Computed values

| Compound | Symmetry | System | Method | Remark | Result |
|---|---|---|---|---|---|
| bare β-Ga2O3(010) | - | Al atom (in C4H10AlO; bonded to C and O, and to 3 O of the surface) of reacted AlMe2(OiPr) (split into C4H10AlO (on Ga and O) and CH3 (on Ga)), coverage 0.73 per nm² | PBEsol ΔSCF on r²SCAN+rVV10 geometries | not checked against measurements; the surface is metastable, as it has a lower form; other products may be lower | Al 2p3/2 binding energy shift vs. gaseous dimethylaluminum isopropoxide (reference Al bonded to O and 2 C) -0.45 eV |
| rutile SnO2 | - | Zn on the Sn site (Zn_Sn), charge 0, spin 1, about C2v symmetry, nucleus: O with 2 Sn at 2.14 to 2.16 Å and 1 Zn at 2.32 Å, with the most spin, mean of 2 alike | HSE06 | a lower, rearranged state exists | smallest-magnitude principal value of the ¹⁷O hyperfine tensor 41.0 MHz; ¹⁷O HFC principal value Aii (second largest in magnitude) 42.1 MHz; oxygen-17 hyperfine interaction tensor eigenvalue farthest from zero -159 MHz; core spin-polarisation contribution to A_iso(¹⁷O) 57.6 MHz |
| the aqueous equilibrium [Ca(NH2OH)(H2O)7]²⁺ ⇌ [Ca(NH2OH)(OH)(H2O)6]⁺ + H⁺ | - | ligand, in any protonation state: hydroxylamine | PBE0-D3(BJ)/SMD//B3LYP-D4 with 12 explicit outer waters | the same calculation in ωB97M-V/SMD missed its lab check; the method's mean absolute error on like measurements is 2.2 log units | dissociation constant (pKa, 25 °C) 9.5 |
| CH3C(O)CHCCCH(ads) → CH2C(O)CHCCCH(ads) + H(ads) on the Rh(100) surface | - | - | optB88-vdW//rev-vdW-DF2 | not checked against measurements | ΔrE for separately adsorbed species -0.12 eV |
| α-quartz SiO2 | - | Zr on the Si site adjacent to Zr on the Si site (Zr_Si–Zr_Si), charge -1, spin 1/2, about C1 symmetry, nucleus: Zr with 4 O at 1.97 to 1.99 Å, part of the defect and with the most spin | r²SCAN on HSE06 geometries | a lower, rearranged state exists | atomic spin population (Voronoi partitioning) 0.416 electrons |
| bare Ni(111) | - | ordered monolayer of the phosphonic acid C8H19O3P (R-PO(OH)2 → RPO3* + H2, R = octyl) | optB88-vdW on rev-vdW-DF2 geometries | not checked against measurements; a small difference, which magnifies errors | reaction energy per additional molecule as coverage goes from 3.21 to 3.85 nm⁻² (negative if favourable) 0.5 eV; reaction energy per additional molecule as coverage goes from 3.85 to 4.81 nm⁻² (negative if favourable) -3.1 eV |
| a-InGaZnO (In:Ga:Zn = 1:2:1) | - | O atom (bonded to 1 In, 1 Ga and 1 Zn; 3.23 Å from the defect) at interstitial H (charge +1; as a hydroxyl; nearest metals Ga at 2.4 Å, Ga at 2.8 Å, Ga at 2.8 Å, Zn at 2.8 Å and Ga at 2.9 Å) | r²SCAN | such values missed their lab check; a learned potential made the glass; includes a lasting rearrangement of the glass | C_Q (e²qQ/h) of ¹⁷O 5.39 MHz; quadrupole asymmetry parameter η 0.54 |
| amorphous indium-gallium oxide (1:1 In:Ga) | - | O atom (bonded to 3 In; 2.95 Å from the defect) at an O vacancy (charge 0; the missing O was bonded to 1 In and 2 Ga; nearest metals In at 1.3 Å, Ga at 1.6 Å, In at 3.5 Å, Ga at 3.5 Å and Ga at 3.5 Å) | HSE06 on r²SCAN geometries | such values missed their lab check; a learned potential made the glass; includes a lasting rearrangement of the glass | C_Q (e²qQ/h) of ¹⁷O 4.78 MHz |
| clean, distorted cubic TaN(100) surface | - | Cl atom (bonded to Ta of the surface) of reacted SiH3Cl (split into SiH2 (on N and Ta), H (on Ta) and Cl (on Ta)), θ = 0.65 nm⁻² | PBEsol ΔSCF on r²SCAN+rVV10 geometries | its lab check passed, but had no case like this; the thin slab distorts; the surface is metastable, as it has a lower form; the slab is probably too thin, so it may be 0.4 eV off; other products may be lower | Cl 2p3/2 core-level binding energy (CLBE, Fermi-level reference, aligned to one measured peak) 198.42 eV |
| bare monoclinic HfO2(001) | - | O atom (in HO2; bonded to O, and to Hf of the surface) of reacted H2O2 (split into HO2 (on Hf) and H (on O)), coverage 0.95 per nm² | r²SCAN+rVV10 | the surface is metastable, as it has a lower form; other products may be lower | length of the O–O bond 1.49 Å; adsorbate–surface O–Hf bond length 2.09 Å; height along the surface normal, measured from the adsorbate-free slab's topmost heavy atom 0.2 Å |
| interstitial C at the coincidence interface of Si-terminated CoSi2(111) with N-terminated wurtzite AlN(000-1) | - | area per solute 1.10 nm², supercell with 9:13 surface cells, rotation angle 13.9°, in-plane strains in AlN of 0.7% and 0.7% | r²SCAN | not checked against measurements; an idealized interface, with no sites tried inside the AlN; it's nearly two separate defects in one place | segregation energy from its most stable form, which pushes one Co off its site into an interstice, in bulk CoSi2 (negative if bound) (most stable site) -1.97 eV |
| amorphous In-Ga-Zn oxide (In:Ga:Zn = 2:1:3) | - | O atom (bonded to 3 In and 1 Zn; 3.27 Å from the defect) at interstitial H (charge +1; as a hydroxyl; nearest metals In at 2.6 Å, Ga at 2.6 Å, In at 2.7 Å, In at 3.1 Å and In at 3.2 Å) | LAK on r²SCAN geometries | such values missed their lab check; a learned potential made the glass; includes a lasting rearrangement of the glass | C_Q (e²qQ/h) of ¹⁷O 1.69 MHz |
| zinc-blende SiGe | F-43m | Fe on Si's site, an ordered alloy, charge -2, spin 2, about Td symmetry, nucleus: Ge with 4 Si at 2.39 to 2.40 Å, 6.06 Å from the atom with the most spin, mean of 12 alike | r²SCAN on HSE06 geometries | - | atomic spin population (Voronoi partitioning) 0.016 electrons |
| amorphous Ga-Zn oxide (Ga:Zn = 2:1) | - | O atom (bonded to 3 Ga; 1.98 Å from the defect) at interstitial H (charge -1; as a hydroxyl; nearest metals Zn at 2.3 Å, Ga at 2.4 Å, Zn at 2.9 Å, Ga at 2.9 Å and Ga at 3.1 Å) | LAK on r²SCAN geometries | such values missed their lab check; a learned potential made the glass; metals trap two of the electrons; includes a lasting rearrangement of the glass | C_Q (e²qQ/h) of ¹⁷O 4.31 MHz |
| reaction ScCp3* → ScCp2* + (Cp)* on Al/Sc-terminated Al3Sc(111) precovered with 2.5 CH3CH(CH2)CH3 per nm² | - | A = 2.03 nm² | rev-vdW-DF2 | this method missed its lab check on clean surfaces' barriers; the barrier may be too high, as the path starts above the reactants' lowest state; only an estimate, as no saddle converged | activation energy from the adsorbed reactant 0.66 eV |
| monoclinic ZrO2 | P2_1/c | B in an interstitial position (B_i), under the most favourable growth conditions for the dopant, Δμ_B = -0.18 eV relative to the elemental phase | r²SCAN with HSE06 band edges | a lower state may be missing; not checked against measurements | formation energy E_f of the defect with charge -2 for a Fermi level at the top of the valence band 13.40 eV; formation energy E_f of the defect with charge -3 for a Fermi level at the top of the valence band 17.96 eV |
| gas-phase oxidative addition Rh(C2H4)2(acac) + N2H4 → Rh(C2H4)2(acac)(NH2)2 | - | acac: acetylacetonate | PW6B95-D3(BJ)//ωB97X-D3(BJ) | the same calculation in ωB97M-V missed its lab check on activation energies; spin-contaminated | enthalpy of activation at 298 K (singlet pathway, from separated reactants) 195.4 kJ mol⁻¹ |
| H abstraction from HCOOH* to give COOH* and H* on Ru(10-15) bearing 1.8 PhEt per nm² | - | 1.69 nm² cell, PhEt: ethylbenzene | optB88-vdW//rev-vdW-DF2 | the same calculation in rev-vdW-DF2 missed its lab check on clean surfaces' barriers; the clean surface was searched harder than the layer; the saddle is mainly another motion than the bond's breaking; the clean surface's cell may differ in width; the clean surface's value is doubtful | change in apparent activation energy relative to the clean surface, both measured from the gas phase 0.00 eV |
| SiH3SiH2SiH2/NiSi2(111) (Si termination, CH2CHCH2 precoverage 5.2 nm⁻²) | - | A = 1.15 nm² | optB88-vdW//rev-vdW-DF2 | the same calculation in rev-vdW-DF2 missed its lab check on clean surfaces; the surface itself rearranges; the layer has a lower arrangement that the search missed; the search may have missed a lower arrangement of the layer | formation energy with SiH4(g) and H2(g) as reference states 0.12 eV |
| bare iridium (111) substrate | - | band of the Ir-H stretch of IrH bonded to 9 Ir (one mode per cell) at the reacting site after the step OH* → O* + H* (earlier: OH is adsorbed alone), simulation cell of 1.0 nm² | PBEsol | such values missed their lab check in r2SCAN+rVV10; the product may have lower forms | harmonic frequency 2179 cm-1 |
| Ge4Se3S | P-1 | Ta on Ge's site, an ordered alloy, on the 2i site with 1 S + 2 Se neighbours at a mean 2.53 Å | DD-RSH-CAM | spin-orbit coupling matters here, and is left out; less sure for a partly filled d or f shell; a charge may not be stable | E(3+/2+) - E_VBM 0.08 eV; E_CBM - E(3+/2+) 1.34 eV; E(-/2-) - E_VBM 1.37 eV; E_CBM - E(-/2-) 0.04 eV |
| gaseous XeF | - | name: xenon monofluoride | binary-encounter-Bethe (BEB) theory on G0W0 levels//ωB97X-D3(BJ) | not checked against measurements | electron energy at the ionization cross section maximum 78 eV |
| HfN | Fm-3m | vacancy-mediated Fe diffusion, N sublattice, paired with V_N, rich limits at the elemental references or the onset of spontaneous vacancy formation, other compounds not considered | optB86b-vdW on r²SCAN geometries | the same calculation in r2SCAN missed its lab check; diffusion in real samples may be far faster | activation energy for diffusion including vacancy formation in the hafnium-rich limit 2.66 eV; activation energy for diffusion including vacancy formation in the nitrogen-rich limit 4.32 eV |
| AlN | - | Pd on the Al site (Pd_Al), charge -3, atom: Al with 4 N at 1.84 to 1.98 Å and 1 Pd at 2.58 Å, 2.6 Å from the defect | PBEsol ΔSCF on r²SCAN geometries | such values missed their lab check, which had only other elements | EB(Al 2p) − EB(Al 2p, perfect crystal) -1.60 eV |